First-principles data

PBEsol at r2SCAN's lattice predicts that a pair made of substitutional Y on the Zr site and substitutional C on the O site in monoclinic ZrO2 (space group P21/c, monoclinic) (charge state -1, 4-fold coordinated O site, C1 symmetry) has a C-O bond distance at the defect site of 1.517 angstrom.
RPBE at r2SCAN's lattice predicts that a pair made of substitutional Y on the Hf site and substitutional C on the O site in HfO2 (space group Pca21, orthorhombic) (charge state 0, 4-fold coordinated O site, C1 symmetry) has a C-O bond distance at the defect site of 1.466 angstrom.
r2SCAN+rVV10 predicts that a C atom (bonded to O and 2 Co, and to N of the surface) of intact adsorbed dicobalt hexacarbonyl tert-butylacetylene on bare β-Si3N4 (0001) surface (surface coverage 0.67 nm⁻²) (remark: the surface is metastable, as it has a lower form; partly dissociated, with a bond stretched by over 18%; at best metastable, as a reacted form is lower; a bond of the surface opens) has a r(C-O) of 1.33 angstrom, a length of the shortest carbon–cobalt bond of 1.88 angstrom, a distance from C to its farthest bonded Co neighbor of 2.31 angstrom, a r(C_ads–N_surf) of 1.41 angstrom and a vertical offset Δz from the highest non-H atom of the pre-adsorption surface of 0.7 angstrom.